Calculated properties

CoFeTiSi [F-43m, #216] was studied in DFT (r2SCAN), where its density equals 6.83 g/cm³, its energy above competing phases equals 37 meV/atom, its cohesive energy equals 5.25 eV/atom and its states at Fermi level equals 0.26 per eV per atom.

Within DFT (r2SCAN), the (120) orthorhombic beryllium silicon nitride surface [Pna2_1, #33] is found to have a surface energy of 2.52 J/m².

CdBi2O2Se2 [P4_2/nmc, #137] was studied in AMSET without the carriers' screening of phonons (r²SCAN's bands fitted to HSE06's, with spin-orbit coupling), where its mobility of electrons at 900 K by AMSET equals 13 cm²/(V s), its peak power factor with electrons at 900 K by AMSET equals 7.7 μW/(cm K²), its Seebeck coefficient with 10¹⁹ electrons per cm³ at 900 K by AMSET equals -371 μV/K, its peak figure of merit with electrons at 900 K for an assumed lattice equals 0.49, its mobility of electrons at 900 K by AMSET along the second-best axis equals 19 cm²/(V s) and its rate at which polar phonons scatter electrons in the pure crystal at 900 K equals 370.1 per ps.

SnHgSr [P6_3mc, #186] was studied in r²SCAN+rVV10, where its volume equals 28.5 Å³ per atom.

Ga2AgLiS4 [I-4, #82] was studied in phonons at Γ and the response to a field (r²SCAN), where its static permittivity, as AMSET was given it equals 8.1 and its polar phonon's effective energy equals 42 meV.

BeCu2GeSe4 [I-4, #82] was studied in hybrid DFT (HSE06), where its theoretical band gap equals 1.52 eV.

Within r²SCAN with independent particles and HSE06's gap, Cd2TeS [P3m1] is found to have a spread of the onset of absorption between polarisations of 0.74 eV, an electronic permittivity by independent particles of 6.35, a limiting solar efficiency of a film 500 nm thick of 23.4 % and an absorption coefficient at 589 nm of 2.88 per μm.

Within Boltzmann equation in the hybrid HSE06, Ta2Mn4O9 [P-3c1, #165] (remark: without scattering by spins) is found to have a ratio of the lattice thermal conductivity in HSE06 at 300 K in the best direction to that in the worst of 1.18, a lattice thermal conductivity in HSE06 at 300 K in the worst direction of 3.58 W/(m K) and a mean lattice thermal conductivity at 300 K by the Boltzmann equation in HSE06 of 3.79 W/(m K).

Within DFT (r2SCAN), NiUGe [Pnma, #62] is found to have a density of 11.41 g/cm³, an energy above competing phases of -61 meV/atom, a cohesive energy of 5.19 eV/atom and a states at Fermi level of 0.67 per eV per atom.

Within r²SCAN+rVV10, Ga2Cu2Se3S [C2, #5] is found to have a shear modulus of 34 GPa and a Young's modulus of 88 GPa.

Within DFT (r2SCAN), Al3Ru [P4_2/mnm, #136] is found to have a volume of 17.3 Å³ per atom.

Within DFT (r2SCAN), the (111) In2IrRh surface [Fm-3m, #225] is found to have a work function of 4.68 eV.

the (130) CrB-type tantalum monoboride surface was studied in DFT (r2SCAN), where its surface energy equals 3.68 J/m².

Hf2ZnN [P63/mmc] was studied in phonons alone in PBEsol, at 300 K, where its mean free path of electrons at 300 K equals 5.7 nm.

CaWN3 [C2/m] was studied in G0W0 with spin-orbit coupling, where its theoretical band gap equals 1.44 eV.

hexagonal Mn5Si3 [P6_3/mcm, #193] (double counting: fixed, bands: r2scan, kelvin: 600, wavelength: 5000) was studied in r²SCAN+DMFT at 600 K with a fixed double counting, where its paramagnet's gap in DMFT's optics equals 0.0 eV, its reflectance at 5000 nm by DMFT equals 82 %, its absorption coefficient at 5000 nm by DMFT equals 24.5 per μm, its weight of the conductivity under 0.5 eV by DMFT, as a share of the bands' equals 106 %, its solar absorptance of a flat surface by DMFT equals 47.5 % and its daylight transmittance of a metal's 10 nm film by DMFT equals 31 %. Experimentally, Mn5Si3 (P63/mcm) has a band gap of 0 eV (metallic, no gap).

NiTa2As [P2_1/m, #11] was studied in DFT (PBEsol), where its density equals 13.75 g/cm³, its energy above competing phases equals 22 meV/atom and its states at Fermi level equals 0.51 per eV per atom.

Ti2Mn3Li3O10 [P-1, #2] was studied in r²SCAN+U, where its net magnetic moment equals 0.00 μB per atom.

Within DFT (r2SCAN), the (010) Pt5Mn surface [Cmmm, #65] is found to have a work function of 5.49 eV.

Within DFT (r2SCAN), the (2-1-11) surface of Hf6CN2 [P-31m] is found to have a work function of 3.66 eV.

Within r²SCAN+rVV10, Pt3Te8 [R-3, #148] is found to have a volume of 25.1 Å³ per atom.

Within hybrid DFT (HSE06), Sc2GeTe4 [C2/m, #12] is found to have a theoretical band gap of 0.80 eV.

Within Boltzmann equation in the hybrid HSE06, monazite-type LaAsO4 [P21/c] is found to have a share of the lattice thermal conductivity that is tunnelling between modes at 300 K by the Boltzmann equation in HSE06 of 15.31 %, a ratio of the best direction's lattice thermal conductivity to the worst's at 300 K by the Boltzmann equation in HSE06 of 1.23, a lattice thermal conductivity in its worst direction at 300 K by the Boltzmann equation in HSE06 of 2.25 W/(m K), a mean width of the phonons, as a share of their frequency, at 300 K by the Boltzmann equation in HSE06 of 2.38 % and a mean lattice thermal conductivity in HSE06 at 300 K of 2.46 W/(m K).

antiperovskite InEr3N was studied in phonons alone in r²SCAN, at 300 K, where its mean free path of electrons at 300 K in r2SCAN equals 9.8 nm.

Within AMSET without the carriers' screening of phonons (r²SCAN's bands fitted to HSE06's, with spin-orbit coupling), Ga4Sb2S9 [P-3c1, #165] is found to have a mobility of electrons at 300 K by AMSET of 32 cm²/(V s), a peak power factor with electrons at 300 K by AMSET of 3.0 μW/(cm K²), a Seebeck coefficient with 10¹⁹ electrons per cm³ at 300 K by AMSET of -227 μV/K, a peak figure of merit with electrons at 300 K for an assumed lattice of 0.08, a mobility of electrons at 300 K by AMSET along the second-best axis of 33 cm²/(V s) and a rate at which polar phonons scatter electrons in the pure crystal at 300 K of 72.4 per ps.

GdZrCo4B4 [P4/mmm] was studied in DFT (r2SCAN), where its density equals 7.87 g/cm³, its energy above competing phases equals 28 meV/atom, its cohesive energy equals 5.87 eV/atom and its states at Fermi level equals 0.44 per eV per atom.

The (0001) surface of Ca3SiN3 [R-3] was studied in DFT (r2SCAN), where its surface energy equals 0.94 J/m².

Within r²SCAN+rVV10, the (112) InAgGeS4 surface [I-4, #82] is found to have a surface energy of 0.64 J/m².

Cr3Si-type V3Ge was studied in DFT (r2SCAN), where its formation energy equals -0.38 eV per atom. In experiments on it, the formation enthalpy is -141.2 kJ/mol (cubic, 298 K).

Gd4Mo4O11 [Pbam] was studied in DFT (r2SCAN) (remark: the magnetic order is undecided), where its largest atomic moment equals 6.85 μB, its magnetisation equals 0.00 T and its lead of parallel spins over the best other order equals -4 meV per magnetic atom.

Within linear response in PBEsol, PdNiSi2 [P2_1/m, #11] is found to have an electron-phonon coupling λ of 0.29.

Within Meep, on r²SCAN, WTiB [Cmcm, #63] is found to have a contrast of the mask's dense lines of 92.4 % and a mask's difference in best focus between two pitches of 8.6 nm.